monoclinic BiSbTe3 (P2/m, #10), bromine substituting for tellurium, ordered alloy, 1e site, 2 Sb + 4 Bi neighbours at a mean 3.23 Å, pure elements as reservoirs; r2SCAN+rVV10 with HSE06 band edges (remark: an unsure finite-size correction; not checked against measurements); defect formation energy at mid-gap: -0.55 eV; defect charge state q (E_F at midgap): 1 e
YAG (YAG) (Ia-3d, #230), cadmium substituting for aluminum, Wyckoff site 16a, coordination number 6 with O ligands, mean distance 1.92 Å, each chemical potential equal to the energy per atom of the pure element; HSE06 (remark: a lower state may be missing; not checked against measurements); defect formation energy at mid-gap: 6.38 eV; defect charge state q (E_F at midgap): -1 e; defect formation energy at the valence band maximum (q = +1): 7.59 eV; defect formation energy at the valence band maximum (q = 0): 8.41 eV; defect formation energy at the valence band maximum (q = -1): 9.53 eV
tetragonal barium titanate (P4mm, #99), platinum substituting for barium, using elemental reference phases for the atomic chemical potentials; r2SCAN with HSE06 band edges (remark: the perfect host is probably unstable at 0 K; not checked against measurements); defect formation energy at mid-gap: 7.79 eV; defect charge state q (E_F at midgap): 0.00 e
rock-salt PbSe (Fm-3m), C on Pb's site, with the pure elements as reservoirs; rev-vdW-DF2 with HSE06 band edges (remark: not checked against measurements); defect formation energy at mid-gap: 5.28 eV; defect charge state q (E_F at midgap): 2 e
2H-molybdenum ditelluride, tin substituting for molybdenum, using elemental reference phases for the atomic chemical potentials; r2SCAN+rVV10 with HSE06 band edges (remark: not checked against measurements); defect formation energy at mid-gap: 2.99 eV; defect charge state q (E_F at midgap): -1 e
ordered Hf0.5Zr0.5O2 (P2_1, #4), lead substituting for hafnium, atomically ordered alloy, each species in equilibrium with its pure elemental phase; r2SCAN with HSE06 band edges (remark: not checked against measurements); defect formation energy at mid-gap: 8.82 eV; defect charge state q (E_F at midgap): 0.00 e
GaAlSb2 (P-4m2), vanadium (V, which isn't a vacancy) on Ga's site, an ordered alloy, with the pure elements as reservoirs; rev-vdW-DF2 with HSE06 band edges (remark: not checked against measurements); defect formation energy at mid-gap: 1.67 eV; defect charge state q (E_F at midgap): 0.00 e
luzonite Ga0.75Al0.25As, nickel substituting for gallium, atomically ordered alloy, each species in equilibrium with its pure elemental phase; HSE06 (remark: a hybrid suits this metal reservoir poorly; not checked against measurements); defect formation energy at mid-gap: 1.06 eV; defect charge state q (E_F at midgap): -1 e; defect formation energy at the valence band maximum (q = 0): 1.70 eV; defect formation energy at the valence band maximum (q = -1): 1.90 eV; defect formation energy at the valence band maximum (q = -2): 3.35 eV
monoclinic arsenic triselenide, interstitial platinum atom, using elemental reference phases for the atomic chemical potentials; HSE06 (remark: a lower state may be missing; a hybrid suits this metal reservoir poorly; not checked against measurements); defect formation energy at mid-gap: 0.22 eV; defect charge state q (E_F at midgap): 0.00 e; defect formation energy at the valence band maximum (q = +2): -1.40 eV; defect formation energy at the valence band maximum (q = 0): 0.22 eV; defect formation energy at the valence band maximum (q = -2): 3.69 eV
α-bismuth telluride, interstitial platinum atom, using elemental reference phases for the atomic chemical potentials; r2SCAN+rVV10 with HSE06 band edges (remark: a lower state may be missing; not checked against measurements); defect formation energy at mid-gap: 0.78 eV; defect charge state q (E_F at midgap): 0.00 e
orthorhombic antimony selenide (Pnma, #62), magnesium substituting for antimony, 4c site, 6 selenium neighbours, average distance 2.95 Å, chemical potentials fixed at the pure-element values; r2SCAN+rVV10 with HSE06 band edges (remark: not checked against measurements); defect formation energy at mid-gap: -1.78 eV; defect charge state q (E_F at midgap): -1 e
monoclinic ordered Ga0.125Al0.875N (Cm, #8), niobium substituting for aluminum, ordered alloy, 4b site with 4 N nearest neighbors at an average distance of 1.89 Å, chemical potentials set to those of the pure elements; r2SCAN with HSE06 band edges (remark: not checked against measurements); defect formation energy at mid-gap: 2.87 eV; defect charge state q (E_F at midgap): 2 e